Computed values

Formula & Symmetry & Case & Theory & Result \\
\hline
(100)-oriented MoIr8 surface & I4/mmm & 12.2 Å thick & DFT (r2SCAN) & work function 4.76 eV \\
A15 Mo3Al & - & Bi(Mo), doped with 16.7% bismuth & DFT (LDA) & density of states within about 0.4 eV of the Fermi level 0.733 states/eV per atom \\
Zr8In2C3N3 & P-3m1 & W substituting for Zr (next to 6 C), 1 in 24 & DFT (r2SCAN) & density of states within about 0.4 eV of the Fermi level 0.285 states/eV per atom \\
Zn3CdTa2N6 & C2 & - & vdW-DF-C09 & hole mass (harmonic mean over directions) 1.246 m_e \\